{"compound": "one tungsten adatom on a 1×1 commensurate iridium overlayer two atomic layers thick on Rh(111)", "method": "transition-state theory on RPBE with PBEsol's prefactor", "remark": "not checked against measurements; the added element's arrangement is assumed", "surface-diffusion hop rate per path, lowest-barrier direction, 25 °C [s⁻¹]": 51, "surface-diffusion hop rate per path, lowest-barrier direction, 100 °C [s⁻¹]": 7400, "surface-diffusion hop rate per path, lowest-barrier direction, 250 °C [s⁻¹]": 2.2e+06, "surface-diffusion hop rate per path, lowest-barrier direction, 400 °C [s⁻¹]": 5e+07}
{"compound": "one Y adatom on H-terminated Ru(0001) with H in every fcc hollow", "method": "transition-state theory on RPBE with r2SCAN+rVV10's prefactor", "remark": "the same calculation in r2SCAN+rVV10 missed its lab check on barriers; the adatom is metastable, as it's lower once it enters or rearranges the surface", "surface-diffusion hop rate per path, lowest-barrier direction, 25 °C [s⁻¹]": 310, "surface-diffusion hop rate per path, lowest-barrier direction, 100 °C [s⁻¹]": 28000, "surface-diffusion hop rate per path, lowest-barrier direction, 250 °C [s⁻¹]": 4.8e+06, "surface-diffusion hop rate per path, lowest-barrier direction, 400 °C [s⁻¹]": 8.3e+07}
{"compound": "a single V adatom on bare TiN(111), ending in Ti", "method": "transition-state theory on rev-vdW-DF2", "remark": "the same calculation in r2SCAN+rVV10 missed its lab check on barriers; the program warned about an electronic state; only a scale, as the barrier is under 3 kT", "surface-diffusion hop rate per path, lowest-barrier direction, 400 °C [s⁻¹]": 2.2e+11}
{"compound": "Ni monomer on bare TiC(100)", "method": "transition-state theory on rev-vdW-DF2 with r2SCAN+rVV10's prefactor", "remark": "the same calculation in r2SCAN+rVV10 missed its lab check on barriers", "surface-diffusion hop rate per path, lowest-barrier direction, 25 °C [s⁻¹]": 7.7e+10, "surface-diffusion hop rate per path, lowest-barrier direction, 100 °C [s⁻¹]": 1.7e+11}
{"compound": "a single Y adatom on bare GaN(10-10)", "method": "transition-state theory on HSE06//r2SCAN+rVV10 with r2SCAN+rVV10's prefactor", "remark": "the same calculation in r2SCAN+rVV10 missed its lab check on barriers; the adatom is metastable, as it's lower once it enters or rearranges the surface", "surface-diffusion hop rate per path, lowest-barrier direction, 25 °C [s⁻¹]": 0.025, "surface-diffusion hop rate per path, lowest-barrier direction, 100 °C [s⁻¹]": 19, "surface-diffusion hop rate per path, lowest-barrier direction, 250 °C [s⁻¹]": 36000, "surface-diffusion hop rate per path, lowest-barrier direction, 400 °C [s⁻¹]": 2.4e+06}
{"compound": "single Ir atom adsorbed on monolayer 1T-ZrS₂", "method": "transition-state theory on HSE06//r2SCAN+rVV10", "remark": "the same calculation in r2SCAN+rVV10 missed its lab check on barriers; the prefactor is assumed, and may be tenfold off", "surface-diffusion hop rate per path, lowest-barrier direction, 25 °C [s⁻¹]": 2900, "surface-diffusion hop rate per path, lowest-barrier direction, 100 °C [s⁻¹]": 270000, "surface-diffusion hop rate per path, lowest-barrier direction, 250 °C [s⁻¹]": 5.2e+07, "surface-diffusion hop rate per path, lowest-barrier direction, 400 °C [s⁻¹]": 1e+09}
{"compound": "lone Al adatom on 1.5% biaxially compressed Cu(111)", "method": "transition-state theory on PBEsol with r2SCAN+rVV10's prefactor", "remark": "not checked against measurements; only a scale, as the barrier is under 3 kT", "surface-diffusion hop rate per path, lowest-barrier direction, 25 °C [s⁻¹]": 4.3e+11, "surface-diffusion hop rate per path, lowest-barrier direction, 100 °C [s⁻¹]": 6.1e+11, "surface-diffusion hop rate per path, lowest-barrier direction, 250 °C [s⁻¹]": 9.2e+11, "surface-diffusion hop rate per path, lowest-barrier direction, 400 °C [s⁻¹]": 1.2e+12}
{"compound": "lone Co adatom on biaxially stretched single-layer WS₂ (1.5% tensile strain)", "method": "transition-state theory on PBEsol with r2SCAN+rVV10's prefactor", "remark": "the same calculation in r2SCAN+rVV10 missed its lab check on barriers", "surface-diffusion hop rate per path, lowest-barrier direction, 25 °C [s⁻¹]": 0.00070, "surface-diffusion hop rate per path, lowest-barrier direction, 100 °C [s⁻¹]": 1.1, "surface-diffusion hop rate per path, lowest-barrier direction, 250 °C [s⁻¹]": 4400, "surface-diffusion hop rate per path, lowest-barrier direction, 400 °C [s⁻¹]": 450000}
{"compound": "a single Cu adatom on Os(0001)", "method": "transition-state theory on r2SCAN+rVV10", "remark": "this method missed its lab check on barriers", "surface-diffusion hop rate per path, lowest-barrier direction, 25 °C [s⁻¹]": 3.6e+09, "surface-diffusion hop rate per path, lowest-barrier direction, 100 °C [s⁻¹]": 1.3e+10, "surface-diffusion hop rate per path, lowest-barrier direction, 250 °C [s⁻¹]": 5.8e+10}
{"compound": "a single Al adatom on Mo(110) under 3% of biaxial compression", "method": "transition-state theory on r2SCAN+rVV10", "remark": "not checked against measurements", "surface-diffusion hop rate per path, lowest-barrier direction, 25 °C [s⁻¹]": 24000, "surface-diffusion hop rate per path, lowest-barrier direction, 100 °C [s⁻¹]": 1.1e+06, "surface-diffusion hop rate per path, lowest-barrier direction, 250 °C [s⁻¹]": 8.8e+07, "surface-diffusion hop rate per path, lowest-barrier direction, 400 °C [s⁻¹]": 9.9e+08}
{"compound": "single Ti adatom on monolayer h-BN under 3% of biaxial tension", "method": "transition-state theory on rev-vdW-DF2 with r2SCAN+rVV10's prefactor", "remark": "the same calculation in r2SCAN+rVV10 missed its lab check on barriers; a closer site of lower spin may have been missed", "surface-diffusion hop rate per path, lowest-barrier direction, 25 °C [s⁻¹]": 8.1e+08, "surface-diffusion hop rate per path, lowest-barrier direction, 100 °C [s⁻¹]": 4.7e+09, "surface-diffusion hop rate per path, lowest-barrier direction, 250 °C [s⁻¹]": 3.5e+10, "surface-diffusion hop rate per path, lowest-barrier direction, 400 °C [s⁻¹]": 1.1e+11}
{"compound": "isolated Co_ad on Ti(0001) (biaxial tension, ε = 3%)", "method": "transition-state theory on PBEsol", "remark": "not checked against measurements; the adatom is metastable, as it's lower once it enters or rearranges the surface; functionals disagree on its spin", "surface-diffusion hop rate per path, lowest-barrier direction, 25 °C [s⁻¹]": 4e+07, "surface-diffusion hop rate per path, lowest-barrier direction, 100 °C [s⁻¹]": 3.9e+08, "surface-diffusion hop rate per path, lowest-barrier direction, 250 °C [s⁻¹]": 5.2e+09, "surface-diffusion hop rate per path, lowest-barrier direction, 400 °C [s⁻¹]": 2.2e+10}